Calculated properties

Crystal, Space group, Case, Theory, Remark, "Vacancy–solute binding energy, positive for attraction [eV]"
nickel disilicide, "Fm-3m, no. 225", "rhodium diffusing by the vacancy mechanism, on the Si sublattice, in a pair with one Si vacancy", r²SCAN, "not checked against measurements; a lower, disordered structure isn't counted; may not be converged with the cell's size", -0.29
W2C, P-31m, "Zn migration by the vacancy mechanism, on W's site, paired with a vacancy of W", RPBE on r2SCAN geometries, not checked against measurements, 0.16
trimolybdenum silicide, "Pm-3n, no. 223", "rhenium diffusing by the vacancy mechanism, on the Mo sublattice, in a pair with one Mo vacancy", RPBE on r2SCAN geometries, not checked against measurements, 0.17
titanium disilicide, "Fddd, no. 70", "bismuth diffusing by the vacancy mechanism, substituting for Si, as a complex with a vacant Si site, axes ordered a < b < c", optB86b-vdW on r2SCAN geometries, not checked against measurements, 0.75
HfC, Fm-3m, "Li migration by the vacancy mechanism, on Hf's site, paired with a vacancy of Hf", r²SCAN, not checked against measurements, 2.37
Nb4N3, "I4/mmm, no. 139", "lithium diffusing by the vacancy mechanism, on the Nb sublattice, in a pair with one Nb vacancy", r²SCAN, not checked against measurements, 0.01
rhodium silicide, "Pnma, no. 62", "iridium diffusing by the vacancy mechanism, Rh-site species + V_Rh pair, cell setting with b < a < c", r²SCAN, not checked against measurements, 0.16
TiC, Fm-3m, "La migration by the vacancy mechanism, on Ti's site, paired with a vacancy of Ti", RPBE on r2SCAN geometries, not checked against measurements, 3.05
Ni2Al3, "P-3m1, no. 164", "chromium diffusing by the vacancy mechanism, on the Al sublattice, in a pair with one Al vacancy", r²SCAN, not checked against measurements, 0.04
tantalum nitride, "P-62m, no. 189", "scandium diffusing by the vacancy mechanism, on the Ta sublattice, in a pair with one Ta vacancy", PBEsol on r2SCAN geometries, not checked against measurements; may not be converged with the cell's size, -0.34